B11 AgTi, substitutional Co on the Ag site (CoAg), 1 out of 16 by r²SCAN => substitution energy E_sub 0.87 eV
MgHg2Zn2Se5 [I-4m2], Cd substituting for Mg, 1 in 5 by optB86b-vdW (remark: doubtful: it includes the strain energy of another functional's geometry) => substitution energy E_sub 1.45 eV
ZnMn2Te4 [I41/amd], Ga substituting for Zn, 1 in 4 by HSE06 => substitution energy E_sub -0.14 eV
intermetallic Ni₂Ag₂Cu₂Al₉ [P3m1, No. 156], substitutional Fe on the Cu site (FeCu) (site 2 of 2), 1 out of 6 by HSE06 => substitution energy E_sub 0.46 eV